r2SCAN run on zinc-blende gallium arsenide, V_As-Zn_Ga associate, charge 0, atom: Zn with 3 As at 2.38 Å, part of the defect (remark: the vacancy's electrons may be shared out unevenly) finished: ground-state Bader charge of Zn = 0.53 e
r2SCAN run on TaTiN2 in I4_1/amd, nitrogen-vacancy-assisted migration of nitrogen-site zinc, an ordered alloy finished: Bader charge on Zn in the most stable configuration = -1.11 e, μ(Zn) in the lowest-energy state = 0 Bohr magnetons, defect relaxation volume in the ground state = 9.0 Å3, closest Zn-Ti contact in the lowest-energy structure = 2.29 angstrom, closest Zn-Ta contact in the lowest-energy structure = 2.37 angstrom, closest Zn-N contact in the lowest-energy structure = 2.96 angstrom
r2SCAN run on zinc-blende ZnSe in F-43m, N on Se's site next to interstitial H, charge 0, atom: Zn with 1 N at 1.99 Å and 3 Se at 2.48 to 2.54 Å, 2.0 Å from the defect finished: ground-state Bader charge of Zn = 0.92 e, change in Zn Bader charge relative to the perfect crystal = 0.11 e
r2SCAN run on niobium carbide in Fm-3m, zinc diffusing by the vacancy mechanism, on C's site, paired with a vacancy of C finished: Bader charge on Zn at the saddle point = -0.53 e, magnetic moment of Zn at the transition state = 0 Bohr magnetons, relaxation volume at the saddle point = 14.5 Å3, nearest zinc-carbon distance at the transition state = 2.03 angstrom, nearest zinc-niobium distance at the transition state = 2.43 angstrom
r2SCAN run on platinum dialuminide in Fm-3m, Zn_Al finished: QTAIM atomic charge q(Zn) = 0.42 e, local magnetic moment on Zn = 0 Bohr magnetons, relaxation volume ΔV_rel = -0.2 Å3, minimum Zn-Pt distance = 2.59 angstrom, minimum Zn-Al distance = 2.94 angstrom